Relaxed structures from a DFT study of Bi substituting for Cu at the Σ9 (221)[1-10] symmetric tilt grain boundary in fcc Cu; one Bi atom per 0.39 nm² of boundary, pulled along its normal at 0 K with the lateral lattice held, 80-site bicrystal 5.1 Å across at its narrowest with boundaries 12 Å apart

They can include metastable forms, forms that only their symmetry keeps from distorting, and reference structures, such as a clean host or a free molecule. Many lattices were held, and may come from another functional. Learned potentials proposed many of the starting structures, and made any amorphous part.

A periodic cell (80 Cu atoms), relaxed in PBEsol with the lattice held, which leaves a tensile stress of 6.8 GPa along z:
80
Lattice="5.0476 0 0 2.5238 7.5715 0 0 0 25.0311" pbc="T T T"
Cu 2.522 0.816 0.566
Cu 5.046 0.816 0.566
Cu 1.26 2.888 1.117
Cu 3.784 2.888 1.117
Cu 2.52 5.061 1.591
Cu 5.044 5.061 1.59
Cu 3.782 7.113 2.314
Cu 6.306 7.113 2.314
Cu 2.52 1.65 2.946
Cu 5.044 1.65 2.946
Cu 3.782 3.795 3.482
Cu 6.305 3.795 3.483
Cu 2.519 5.883 4.109
Cu 5.043 5.883 4.109
Cu 1.257 0.406 4.765
Cu 3.781 0.406 4.765
Cu 2.519 2.531 5.331
Cu 5.042 2.531 5.331
Cu 3.781 4.64 5.931
Cu 6.304 4.64 5.931
Cu 2.519 6.729 6.582
Cu 5.043 6.729 6.582
Cu 1.257 1.266 7.182
Cu 3.781 1.266 7.182
Cu 2.518 3.392 7.748
Cu 5.042 3.392 7.748
Cu 3.78 5.486 8.403
Cu 6.304 5.486 8.404
Cu 2.518 0.003 9.03
Cu 5.042 0.003 9.031
Cu 1.255 2.147 9.568
Cu 3.779 2.147 9.568
Cu 2.517 4.256 10.198
Cu 5.04 4.256 10.198
Cu 3.779 6.309 10.92
Cu 6.303 6.309 10.92
Cu 2.515 0.91 11.398
Cu 5.039 0.91 11.398
Cu 1.253 2.981 11.946
Cu 3.776 2.982 11.946
Cu 2.519 6.765 13.082
Cu 5.043 6.765 13.082
Cu 3.782 4.693 13.632
Cu 6.306 4.694 13.632
Cu 2.518 2.521 14.107
Cu 5.042 2.521 14.107
Cu 1.257 0.468 14.829
Cu 3.781 0.469 14.829
Cu 2.519 5.931 15.461
Cu 5.043 5.931 15.461
Cu 3.78 3.786 15.998
Cu 6.304 3.787 15.999
Cu 2.518 1.698 16.625
Cu 5.043 1.698 16.624
Cu 3.781 7.176 17.28
Cu 6.305 7.176 17.28
Cu 5.042 5.05 17.847
Cu 2.519 5.05 17.847
Cu 1.256 2.941 18.447
Cu 3.78 2.941 18.446
Cu 2.518 0.852 19.097
Cu 5.042 0.852 19.097
Cu 3.779 6.315 19.698
Cu 6.303 6.315 19.698
Cu 2.517 4.189 20.264
Cu 5.041 4.189 20.264
Cu 1.255 2.094 20.918
Cu 3.779 2.094 20.918
Cu 2.518 0.006 21.546
Cu 5.041 0.006 21.546
Cu 3.779 5.434 22.084
Cu 6.302 5.434 22.084
Cu 2.517 3.324 22.713
Cu 5.041 3.324 22.714
Cu 1.257 1.271 23.435
Cu 3.78 1.271 23.436
Cu 2.516 6.671 23.915
Cu 5.039 6.671 23.915
Cu 3.779 4.598 24.461
Cu 6.303 4.598 24.461

A periodic cell (80 Cu atoms), relaxed in PBEsol with the lattice held, which leaves a tensile stress of 11.3 GPa along z:
80
Lattice="5.0476 0 0 2.5238 7.5715 0 0 0 25.7602" pbc="T T T"
Cu 2.517 0.73 0.586
Cu 5.041 0.729 0.585
Cu 1.255 2.828 1.191
Cu 3.778 2.829 1.19
Cu 2.514 5.008 1.629
Cu 5.038 5.009 1.628
Cu 3.777 7.069 2.414
Cu 6.301 7.068 2.414
Cu 2.516 1.605 3.042
Cu 5.039 1.605 3.042
Cu 3.777 3.766 3.59
Cu 6.301 3.766 3.589
Cu 2.516 5.857 4.24
Cu 5.039 5.857 4.239
Cu 1.254 0.387 4.918
Cu 3.778 0.387 4.919
Cu 2.517 2.517 5.481
Cu 5.041 2.517 5.482
Cu 3.78 4.634 6.099
Cu 6.303 4.634 6.098
Cu 2.519 6.728 6.772
Cu 5.043 6.728 6.773
Cu 1.258 1.271 7.392
Cu 3.782 1.271 7.392
Cu 2.521 3.402 7.953
Cu 5.045 3.402 7.954
Cu 3.783 5.504 8.63
Cu 6.307 5.505 8.629
Cu 2.521 0.022 9.285
Cu 5.044 0.022 9.285
Cu 1.26 2.185 9.831
Cu 3.783 2.185 9.83
Cu 2.521 4.294 10.455
Cu 5.045 4.294 10.455
Cu 3.783 6.352 11.245
Cu 6.307 6.353 11.245
Cu 2.524 0.962 11.683
Cu 5.048 0.962 11.683
Cu 1.259 3.062 12.285
Cu 3.783 3.063 12.285
Cu 2.517 6.848 13.468
Cu 5.041 6.848 13.468
Cu 3.781 4.748 14.071
Cu 6.306 4.748 14.07
Cu 2.519 2.567 14.507
Cu 5.044 2.567 14.507
Cu 1.256 0.509 15.297
Cu 3.78 0.509 15.297
Cu 2.519 5.972 15.922
Cu 5.043 5.972 15.922
Cu 3.78 3.809 16.469
Cu 6.304 3.809 16.468
Cu 2.518 1.72 17.123
Cu 5.042 1.719 17.123
Cu 3.779 7.188 17.8
Cu 6.303 7.188 17.799
Cu 2.516 5.057 18.361
Cu 5.04 5.057 18.36
Cu 1.254 2.942 18.981
Cu 3.777 2.942 18.981
Cu 2.515 0.848 19.654
Cu 5.039 0.848 19.654
Cu 3.776 6.303 20.272
Cu 6.3 6.303 20.271
Cu 2.513 4.173 20.835
Cu 5.037 4.173 20.834
Cu 1.251 2.071 21.513
Cu 3.775 2.071 21.512
Cu 5.036 7.552 22.163
Cu 7.56 7.552 22.163
Cu 3.773 5.39 22.711
Cu 6.297 5.39 22.711
Cu 2.512 3.283 23.338
Cu 5.035 3.283 23.338
Cu 1.25 1.223 24.124
Cu 3.773 1.223 24.123
Cu 2.509 6.614 24.562
Cu 5.033 6.615 24.563
Cu 3.773 4.516 25.167
Cu 6.297 4.515 25.167

A periodic cell (80 Cu atoms), relaxed in PBEsol with the lattice held, which leaves a tensile stress of 14.7 GPa along z:
80
Lattice="5.0476 0 0 2.5238 7.5715 0 0 0 26.4893" pbc="T T T"
Cu 2.512 0.641 0.6
Cu 5.036 0.641 0.6
Cu 1.249 2.761 1.264
Cu 3.773 2.76 1.263
Cu 2.513 4.945 1.672
Cu 5.036 4.945 1.672
Cu 3.775 7.016 2.504
Cu 6.299 7.016 2.503
Cu 2.513 1.554 3.144
Cu 5.037 1.555 3.145
Cu 1.251 3.731 3.696
Cu 3.775 3.731 3.696
Cu 2.513 5.829 4.372
Cu 5.037 5.829 4.372
Cu 1.251 0.365 5.071
Cu 3.775 0.365 5.07
Cu 2.514 2.502 5.635
Cu 5.038 2.502 5.635
Cu 3.777 4.626 6.267
Cu 6.301 4.626 6.267
Cu 2.515 6.726 6.964
Cu 5.039 6.726 6.963
Cu 1.254 1.276 7.601
Cu 3.778 1.276 7.6
Cu 2.517 3.415 8.162
Cu 5.041 3.414 8.16
Cu 3.779 5.522 8.856
Cu 6.303 5.523 8.858
Cu 2.518 0.047 9.539
Cu 5.041 0.047 9.539
Cu 1.255 2.225 10.088
Cu 3.779 2.225 10.088
Cu 2.517 4.337 10.726
Cu 5.041 4.337 10.726
Cu 3.781 6.405 11.565
Cu 6.304 6.406 11.562
Cu 2.519 1.02 11.97
Cu 5.043 1.02 11.971
Cu 1.256 3.141 12.63
Cu 3.779 3.142 12.63
Cu 2.522 6.926 13.847
Cu 5.045 6.926 13.846
Cu 3.785 4.806 14.507
Cu 6.309 4.805 14.508
Cu 2.522 2.621 14.915
Cu 5.046 2.62 14.913
Cu 1.259 0.551 15.749
Cu 3.783 0.551 15.749
Cu 2.521 6.011 16.389
Cu 5.045 6.011 16.389
Cu 3.784 3.834 16.939
Cu 6.307 3.834 16.94
Cu 2.522 1.736 17.617
Cu 5.045 1.736 17.617
Cu 3.784 7.201 18.316
Cu 6.308 7.201 18.315
Cu 2.521 5.063 18.879
Cu 5.045 5.063 18.879
Cu 1.258 2.94 19.511
Cu 3.782 2.94 19.511
Cu 2.52 0.84 20.209
Cu 5.043 0.84 20.209
Cu 3.781 6.289 20.842
Cu 6.304 6.289 20.844
Cu 2.518 4.151 21.406
Cu 5.042 4.151 21.405
Cu 1.256 2.044 22.103
Cu 3.78 2.043 22.104
Cu 2.518 7.518 22.782
Cu 5.042 7.518 22.782
Cu 3.78 5.341 23.332
Cu 6.304 5.341 23.333
Cu 2.518 3.23 23.972
Cu 5.042 3.23 23.972
Cu 1.254 1.159 24.804
Cu 3.778 1.16 24.807
Cu 2.517 6.546 25.214
Cu 5.041 6.546 25.214
Cu 3.78 4.425 25.876
Cu 6.304 4.425 25.876

A periodic cell (80 Cu atoms), relaxed in PBEsol with the lattice held, which leaves a tensile stress of 17.3 GPa along z:
80
Lattice="5.0476 0 0 2.5238 7.5715 0 0 0 27.2183" pbc="T T T"
Cu 2.523 0.549 0.601
Cu 5.047 0.548 0.602
Cu 1.261 2.676 1.343
Cu 3.785 2.675 1.343
Cu 2.522 4.868 1.726
Cu 5.046 4.868 1.726
Cu 3.785 6.959 2.575
Cu 6.309 6.959 2.575
Cu 2.523 1.496 3.262
Cu 5.046 1.496 3.262
Cu 1.259 3.691 3.802
Cu 3.783 3.691 3.802
Cu 2.52 5.804 4.492
Cu 5.044 5.804 4.492
Cu 1.258 0.337 5.23
Cu 3.782 0.337 5.23
Cu 2.52 2.488 5.793
Cu 5.044 2.488 5.792
Cu 3.781 4.625 6.425
Cu 6.305 4.625 6.425
Cu 2.519 6.724 7.164
Cu 5.043 6.724 7.163
Cu 1.257 1.285 7.806
Cu 3.781 1.285 7.806
Cu 2.518 3.438 8.358
Cu 5.042 3.439 8.359
Cu 3.78 5.545 9.094
Cu 6.305 5.545 9.093
Cu 2.518 0.082 9.796
Cu 5.042 0.083 9.796
Cu 1.254 2.281 10.328
Cu 3.778 2.281 10.328
Cu 2.516 4.392 11.013
Cu 5.04 4.393 11.013
Cu 3.779 6.479 11.876
Cu 6.303 6.479 11.879
Cu 2.516 1.104 12.249
Cu 5.04 1.104 12.25
Cu 1.255 3.234 12.986
Cu 3.778 3.233 12.985
Cu 2.516 7.025 14.219
Cu 5.04 7.025 14.217
Cu 3.778 4.892 14.946
Cu 6.302 4.892 14.946
Cu 2.517 2.7 15.328
Cu 5.041 2.699 15.327
Cu 1.255 0.613 16.191
Cu 3.778 0.612 16.191
Cu 2.517 6.071 16.866
Cu 5.041 6.07 16.866
Cu 3.78 3.875 17.406
Cu 6.304 3.875 17.405
Cu 2.519 1.766 18.11
Cu 5.043 1.766 18.109
Cu 3.782 7.228 18.836
Cu 6.305 7.228 18.836
Cu 2.52 5.077 19.395
Cu 5.044 5.077 19.396
Cu 1.258 2.944 20.039
Cu 3.782 2.944 20.04
Cu 2.521 0.842 20.77
Cu 5.044 0.842 20.77
Cu 3.783 6.279 21.41
Cu 6.306 6.278 21.408
Cu 2.522 4.129 21.971
Cu 5.045 4.129 21.973
Cu 1.259 2.021 22.702
Cu 3.783 2.021 22.701
Cu 2.522 7.481 23.399
Cu 5.046 7.482 23.401
Cu 3.785 5.286 23.939
Cu 6.309 5.286 23.939
Cu 2.523 3.175 24.622
Cu 5.047 3.175 24.622
Cu 1.261 1.085 25.477
Cu 3.784 1.086 25.479
Cu 2.523 6.463 25.858
Cu 5.047 6.462 25.858
Cu 3.785 4.333 26.598
Cu 6.309 4.334 26.598

A periodic cell (80 Cu atoms), relaxed in PBEsol with the lattice held, which leaves a tensile stress of 14.5 GPa along z:
80
Lattice="5.0476 0 0 2.5238 7.5715 0 0 0 27.9474" pbc="T T T"
Cu 2.524 0.481 0.22
Cu 5.048 0.48 0.221
Cu 1.265 2.271 1.67
Cu 3.789 2.272 1.671
Cu 2.524 4.608 1.965
Cu 5.048 4.608 1.966
Cu 3.784 7.006 2.201
Cu 6.308 7.006 2.202
Cu 2.526 1.159 3.701
Cu 5.049 1.158 3.701
Cu 1.261 3.522 3.965
Cu 3.784 3.524 3.964
Cu 2.518 5.915 4.192
Cu 5.043 5.914 4.192
Cu 1.261 0.055 5.735
Cu 3.785 0.055 5.734
Cu 2.52 2.428 5.963
Cu 5.045 2.428 5.963
Cu 3.779 4.821 6.203
Cu 6.302 4.822 6.203
Cu 2.52 6.522 7.749
Cu 5.044 6.523 7.748
Cu 1.257 1.344 7.987
Cu 3.78 1.345 7.987
Cu 2.515 3.718 8.216
Cu 5.038 3.718 8.216
Cu 3.781 5.429 9.76
Cu 6.304 5.429 9.76
Cu 2.516 0.249 9.986
Cu 5.04 0.249 9.987
Cu 1.25 2.613 10.248
Cu 3.775 2.614 10.249
Cu 2.515 4.335 11.75
Cu 5.039 4.336 11.75
Cu 3.776 6.736 11.986
Cu 6.3 6.736 11.988
Cu 2.513 1.503 12.28
Cu 5.036 1.503 12.28
Cu 1.252 3.292 13.733
Cu 3.776 3.293 13.734
Cu 2.515 7.081 14.193
Cu 5.038 7.081 14.194
Cu 3.774 5.292 15.647
Cu 6.298 5.293 15.647
Cu 2.514 2.954 15.94
Cu 5.038 2.954 15.94
Cu 1.254 0.553 16.177
Cu 3.777 0.553 16.177
Cu 2.513 6.404 17.678
Cu 5.037 6.403 17.678
Cu 3.778 4.039 17.94
Cu 6.302 4.039 17.94
Cu 2.52 1.648 18.166
Cu 5.043 1.647 18.166
Cu 3.778 7.509 19.71
Cu 6.301 7.508 19.71
Cu 2.518 5.134 19.939
Cu 5.042 5.134 19.939
Cu 1.26 2.74 20.177
Cu 3.784 2.741 20.177
Cu 2.518 1.04 21.723
Cu 5.041 1.04 21.723
Cu 3.782 6.218 21.964
Cu 6.306 6.218 21.964
Cu 2.524 3.845 22.191
Cu 5.048 3.844 22.191
Cu 1.258 2.133 23.735
Cu 3.782 2.134 23.735
Cu 2.522 7.314 23.962
Cu 5.046 7.314 23.962
Cu 3.788 4.948 24.224
Cu 6.313 4.949 24.225
Cu 2.523 3.226 25.725
Cu 5.047 3.226 25.725
Cu 1.263 0.827 25.961
Cu 3.787 0.827 25.961
Cu 2.527 6.061 26.255
Cu 5.05 6.062 26.255
Cu 3.786 4.271 27.706
Cu 6.31 4.271 27.706

A periodic cell (80 Cu atoms), relaxed in PBEsol with the lattice held, which leaves a tensile stress of 12.9 GPa along z:
80
Lattice="5.0476 0 0 2.5238 7.5715 0 0 0 28.6765" pbc="T T T"
Cu 1.257 2.509 1.886
Cu 3.781 2.509 1.886
Cu 2.52 4.777 2.132
Cu 5.044 4.777 2.131
Cu 3.783 7.025 2.734
Cu 6.307 7.025 2.734
Cu 2.522 1.35 3.868
Cu 5.046 1.35 3.868
Cu 1.26 3.625 4.185
Cu 3.783 3.625 4.185
Cu 2.519 5.873 4.543
Cu 5.043 5.873 4.544
Cu 1.26 0.154 5.878
Cu 3.784 0.154 5.878
Cu 2.521 2.49 6.172
Cu 5.044 2.49 6.172
Cu 3.778 4.838 6.492
Cu 6.302 4.837 6.492
Cu 2.522 6.616 7.915
Cu 5.045 6.616 7.915
Cu 1.257 1.378 8.163
Cu 3.781 1.378 8.164
Cu 2.513 3.739 8.424
Cu 5.037 3.739 8.424
Cu 3.781 5.474 9.903
Cu 6.305 5.475 9.903
Cu 2.517 0.296 10.183
Cu 5.041 0.296 10.183
Cu 1.248 2.672 10.384
Cu 3.771 2.672 10.384
Cu 2.515 4.338 11.923
Cu 5.038 4.338 11.923
Cu 3.775 6.762 12.139
Cu 6.299 6.761 12.139
Cu 2.507 1.696 12.38
Cu 5.031 1.696 12.38
Cu 1.252 3.357 14.103
Cu 3.776 3.357 14.104
Cu 2.514 5.592 14.065
Cu 5.037 5.592 14.065
Cu 3.775 5.056 16.224
Cu 6.298 5.056 16.224
Cu 2.512 2.787 16.468
Cu 5.036 2.787 16.468
Cu 1.25 0.539 17.071
Cu 3.773 0.539 17.071
Cu 2.51 6.215 18.205
Cu 5.034 6.215 18.206
Cu 3.773 3.94 18.523
Cu 6.296 3.94 18.522
Cu 2.514 1.692 18.88
Cu 5.037 1.692 18.88
Cu 3.773 7.411 20.216
Cu 6.296 7.411 20.216
Cu 2.512 5.075 20.509
Cu 5.036 5.075 20.509
Cu 1.255 2.727 20.829
Cu 3.779 2.727 20.829
Cu 2.512 0.949 22.253
Cu 5.036 0.949 22.252
Cu 3.776 6.187 22.501
Cu 6.3 6.187 22.501
Cu 2.521 3.826 22.762
Cu 5.044 3.826 22.762
Cu 1.253 2.09 24.241
Cu 3.777 2.09 24.241
Cu 2.515 7.268 24.521
Cu 5.039 7.268 24.521
Cu 3.785 4.892 24.721
Cu 6.308 4.892 24.721
Cu 2.519 3.227 26.261
Cu 5.042 3.226 26.261
Cu 1.256 0.803 26.477
Cu 3.78 0.804 26.477
Cu 2.524 5.868 26.718
Cu 5.048 5.869 26.718
Cu 2.518 1.972 28.403
Cu 5.042 1.973 28.403
Cu 3.78 4.207 28.442
Cu 6.304 4.207 28.442

A periodic cell (80 Cu atoms), relaxed in PBEsol with the lattice held, which leaves a tensile stress of 13.5 GPa along z:
80
Lattice="5.0476 0 0 2.5238 7.5715 0 0 0 27.5829" pbc="T T T"
Cu 2.526 0.501 0.252
Cu 5.05 0.501 0.252
Cu 1.267 2.338 1.604
Cu 3.791 2.338 1.604
Cu 2.527 4.648 1.925
Cu 5.05 4.648 1.925
Cu 3.787 6.995 2.196
Cu 6.31 6.994 2.196
Cu 2.528 1.201 3.602
Cu 5.051 1.201 3.602
Cu 1.262 3.545 3.906
Cu 3.785 3.545 3.906
Cu 2.52 5.907 4.172
Cu 5.044 5.908 4.172
Cu 1.262 0.098 5.623
Cu 3.786 0.098 5.623
Cu 2.52 2.439 5.882
Cu 5.044 2.439 5.882
Cu 3.778 4.806 6.159
Cu 6.302 4.805 6.16
Cu 2.521 6.559 7.614
Cu 5.044 6.559 7.614
Cu 1.255 1.355 7.892
Cu 3.779 1.355 7.892
Cu 2.513 3.695 8.152
Cu 5.037 3.694 8.152
Cu 3.779 5.457 9.6
Cu 6.303 5.458 9.601
Cu 2.513 0.248 9.868
Cu 5.037 0.248 9.867
Cu 1.246 2.591 10.175
Cu 3.77 2.592 10.175
Cu 2.512 4.373 11.577
Cu 5.035 4.372 11.577
Cu 3.772 6.717 11.848
Cu 6.296 6.717 11.848
Cu 2.507 1.453 12.172
Cu 5.031 1.453 12.173
Cu 1.247 3.294 13.519
Cu 3.771 3.294 13.52
Cu 2.509 7.069 14.04
Cu 5.032 7.07 14.04
Cu 3.767 5.237 15.396
Cu 6.291 5.237 15.396
Cu 2.509 2.926 15.712
Cu 5.032 2.926 15.712
Cu 1.248 0.579 15.982
Cu 3.772 0.579 15.982
Cu 2.507 6.376 17.394
Cu 5.03 6.376 17.394
Cu 3.773 4.028 17.696
Cu 6.297 4.028 17.695
Cu 2.515 1.665 17.958
Cu 5.039 1.665 17.958
Cu 3.772 7.479 19.416
Cu 6.296 7.48 19.416
Cu 2.515 5.136 19.672
Cu 5.039 5.136 19.672
Cu 1.257 2.766 19.946
Cu 3.78 2.766 19.946
Cu 2.514 1.019 21.409
Cu 5.038 1.019 21.409
Cu 3.78 6.221 21.683
Cu 6.304 6.221 21.682
Cu 2.522 3.877 21.939
Cu 5.046 3.878 21.939
Cu 1.256 2.121 23.397
Cu 3.78 2.121 23.397
Cu 2.521 7.327 23.659
Cu 5.045 7.327 23.659
Cu 3.788 4.98 23.961
Cu 6.312 4.98 23.961
Cu 2.523 3.206 25.374
Cu 5.047 3.206 25.374
Cu 1.264 0.858 25.642
Cu 3.787 0.857 25.642
Cu 2.528 6.119 25.96
Cu 5.052 6.119 25.96
Cu 3.788 4.286 27.316
Cu 6.312 4.286 27.316

A periodic cell (80 Cu atoms), relaxed in PBEsol with the lattice held, which leaves a tensile stress of 13.2 GPa along z:
80
Lattice="5.0476 0 0 2.5238 7.5715 0 0 0 27.4006" pbc="T T T"
Cu 2.53 0.503 0.278
Cu 5.054 0.503 0.278
Cu 1.271 2.377 1.561
Cu 3.795 2.376 1.56
Cu 2.53 4.668 1.895
Cu 5.054 4.668 1.895
Cu 3.79 6.983 2.206
Cu 6.315 6.982 2.206
Cu 2.531 1.227 3.541
Cu 5.055 1.228 3.541
Cu 1.265 3.554 3.872
Cu 3.789 3.554 3.872
Cu 2.524 5.891 4.167
Cu 5.047 5.891 4.168
Cu 1.265 0.119 5.555
Cu 3.789 0.118 5.555
Cu 2.524 2.439 5.837
Cu 5.047 2.439 5.838
Cu 3.782 4.784 6.143
Cu 6.306 4.783 6.143
Cu 2.524 6.573 7.535
Cu 5.048 6.573 7.535
Cu 1.26 1.346 7.84
Cu 3.783 1.346 7.84
Cu 2.517 3.666 8.122
Cu 5.041 3.667 8.122
Cu 3.783 5.464 9.511
Cu 6.307 5.464 9.511
Cu 2.517 0.232 9.805
Cu 5.041 0.232 9.806
Cu 1.252 2.559 10.136
Cu 3.776 2.559 10.136
Cu 2.516 4.373 11.475
Cu 5.04 4.373 11.475
Cu 3.776 6.69 11.781
Cu 6.3 6.689 11.781
Cu 2.512 1.41 12.117
Cu 5.036 1.41 12.117
Cu 1.252 3.281 13.404
Cu 3.776 3.281 13.404
Cu 2.513 7.059 13.971
Cu 5.037 7.059 13.972
Cu 3.772 5.195 15.266
Cu 6.296 5.195 15.266
Cu 2.514 2.899 15.594
Cu 5.037 2.9 15.594
Cu 1.253 0.58 15.899
Cu 3.777 0.58 15.899
Cu 2.512 6.344 17.249
Cu 5.036 6.344 17.249
Cu 3.779 4.012 17.573
Cu 6.303 4.012 17.573
Cu 2.52 1.671 17.863
Cu 5.044 1.671 17.863
Cu 3.778 7.451 19.262
Cu 6.302 7.451 19.262
Cu 2.52 5.128 19.54
Cu 5.044 5.128 19.54
Cu 1.262 2.78 19.841
Cu 3.786 2.78 19.842
Cu 2.52 0.996 21.241
Cu 5.043 0.996 21.242
Cu 3.785 6.219 21.543
Cu 6.309 6.219 21.543
Cu 2.527 3.897 21.823
Cu 5.051 3.898 21.823
Cu 1.26 2.103 23.217
Cu 3.784 2.103 23.217
Cu 2.526 7.335 23.509
Cu 5.05 7.335 23.509
Cu 3.793 5.007 23.838
Cu 6.317 5.006 23.838
Cu 2.528 3.193 25.18
Cu 5.052 3.193 25.18
Cu 1.268 0.878 25.487
Cu 3.792 0.878 25.487
Cu 2.532 6.158 25.819
Cu 5.056 6.158 25.819
Cu 3.792 4.29 27.105
Cu 6.316 4.289 27.105

A periodic cell (80 Cu atoms), relaxed in RPBE with the lattice held, which leaves a tensile stress of 0.6 GPa along z:
80
Lattice="5.2044 0 0 2.6022 7.8066 0 0 0 25.0568" pbc="T T T"
Cu 2.597 0.903 0.56
Cu 5.199 0.903 0.56
Cu 1.295 3.006 1.08
Cu 3.898 3.006 1.079
Cu 2.598 5.23 1.607
Cu 5.2 5.229 1.607
Cu 3.898 7.347 2.276
Cu 6.5 7.348 2.276
Cu 2.597 1.722 2.94
Cu 5.198 1.721 2.939
Cu 3.899 3.915 3.488
Cu 6.501 3.915 3.488
Cu 2.597 6.071 4.102
Cu 5.199 6.071 4.102
Cu 1.296 0.417 4.752
Cu 3.899 0.418 4.753
Cu 2.598 2.606 5.343
Cu 5.2 2.606 5.343
Cu 3.899 4.777 5.944
Cu 6.501 4.777 5.944
Cu 2.599 6.926 6.585
Cu 5.201 6.926 6.584
Cu 1.298 1.29 7.186
Cu 3.9 1.291 7.186
Cu 2.599 3.48 7.776
Cu 5.201 3.479 7.776
Cu 3.901 5.633 8.426
Cu 6.503 5.633 8.426
Cu 2.6 7.789 9.041
Cu 5.202 7.789 9.041
Cu 1.299 2.176 9.59
Cu 3.901 2.175 9.59
Cu 2.6 4.358 10.252
Cu 5.202 4.357 10.252
Cu 3.901 6.476 10.921
Cu 6.503 6.476 10.921
Cu 2.601 0.892 11.451
Cu 5.204 0.892 11.451
Cu 1.3 2.996 11.969
Cu 3.902 2.996 11.968
Cu 2.6 6.897 13.088
Cu 5.202 6.896 13.088
Cu 3.901 4.794 13.609
Cu 6.503 4.795 13.609
Cu 2.599 2.571 14.135
Cu 5.202 2.571 14.135
Cu 1.298 0.453 14.804
Cu 3.901 0.453 14.803
Cu 2.6 6.079 15.467
Cu 5.202 6.079 15.468
Cu 1.299 3.885 16.016
Cu 3.901 3.885 16.017
Cu 2.6 1.729 16.631
Cu 5.202 1.729 16.63
Cu 3.9 7.383 17.282
Cu 6.503 7.383 17.281
Cu 2.6 5.194 17.871
Cu 5.202 5.194 17.871
Cu 1.298 3.023 18.472
Cu 3.9 3.023 18.473
Cu 2.599 0.875 19.113
Cu 5.201 0.874 19.113
Cu 3.9 6.51 19.715
Cu 6.502 6.51 19.714
Cu 2.598 4.321 20.304
Cu 5.201 4.321 20.304
Cu 1.297 2.168 20.954
Cu 3.899 2.168 20.955
Cu 2.598 0.012 21.57
Cu 5.2 0.012 21.57
Cu 3.899 5.625 22.119
Cu 6.501 5.626 22.118
Cu 2.599 3.444 22.781
Cu 5.201 3.444 22.781
Cu 1.298 1.325 23.45
Cu 3.9 1.325 23.45
Cu 2.599 6.909 23.979
Cu 5.202 6.909 23.979
Cu 3.901 4.806 24.497
Cu 6.502 4.806 24.497

A periodic cell (80 Cu atoms), relaxed in RPBE with the lattice held, which leaves a tensile stress of 5.0 GPa along z:
80
Lattice="5.2044 0 0 2.6022 7.8066 0 0 0 25.8085" pbc="T T T"
Cu 2.595 0.833 0.583
Cu 5.197 0.833 0.583
Cu 1.293 2.968 1.162
Cu 3.895 2.968 1.162
Cu 2.594 5.195 1.653
Cu 5.197 5.195 1.653
Cu 3.896 7.32 2.389
Cu 6.498 7.32 2.389
Cu 2.595 1.686 3.036
Cu 5.197 1.686 3.036
Cu 3.896 3.895 3.603
Cu 6.499 3.895 3.603
Cu 2.596 6.052 4.239
Cu 5.198 6.052 4.239
Cu 1.295 0.406 4.914
Cu 3.897 0.406 4.914
Cu 2.596 2.595 5.499
Cu 5.199 2.595 5.498
Cu 3.899 4.772 6.118
Cu 6.501 4.772 6.118
Cu 2.598 6.926 6.785
Cu 5.2 6.926 6.785
Cu 1.298 1.296 7.405
Cu 3.9 1.297 7.405
Cu 2.6 3.486 7.989
Cu 5.202 3.486 7.989
Cu 3.901 5.646 8.665
Cu 6.503 5.647 8.665
Cu 5.202 7.803 9.301
Cu 7.804 7.803 9.301
Cu 1.299 2.207 9.867
Cu 3.902 2.207 9.867
Cu 2.6 4.38 10.515
Cu 5.202 4.38 10.514
Cu 3.901 6.504 11.253
Cu 6.504 6.504 11.253
Cu 2.601 0.926 11.74
Cu 5.203 0.926 11.74
Cu 1.299 3.061 12.322
Cu 3.902 3.061 12.322
Cu 2.601 6.965 13.487
Cu 5.203 6.965 13.487
Cu 3.903 4.831 14.068
Cu 6.505 4.831 14.068
Cu 2.601 2.603 14.556
Cu 5.203 2.603 14.556
Cu 1.299 0.478 15.293
Cu 3.902 0.478 15.293
Cu 2.6 6.113 15.942
Cu 5.203 6.113 15.942
Cu 3.901 3.903 16.508
Cu 6.503 3.903 16.508
Cu 2.6 1.746 17.143
Cu 5.202 1.746 17.143
Cu 3.9 7.393 17.819
Cu 6.502 7.393 17.819
Cu 2.598 5.204 18.403
Cu 5.2 5.204 18.403
Cu 1.296 3.026 19.022
Cu 3.898 3.026 19.023
Cu 2.597 0.873 19.69
Cu 5.199 0.873 19.69
Cu 3.897 6.502 20.31
Cu 6.499 6.502 20.31
Cu 2.595 4.313 20.893
Cu 5.197 4.313 20.893
Cu 1.294 2.153 21.57
Cu 3.896 2.153 21.57
Cu 5.197 7.803 22.205
Cu 7.799 7.803 22.205
Cu 3.895 5.592 22.771
Cu 6.498 5.592 22.771
Cu 2.595 3.42 23.42
Cu 5.197 3.42 23.42
Cu 1.293 1.296 24.158
Cu 3.895 1.296 24.158
Cu 2.593 6.874 24.643
Cu 5.195 6.874 24.643
Cu 3.895 4.741 25.227
Cu 6.498 4.741 25.227
